1. Al1 Se1 Sn1 in R3̄m, No. 166: HSE06 with spin–orbit coupling thermopower of the undoped material at 300 K assuming DOS-proportional scattering 38 uV/K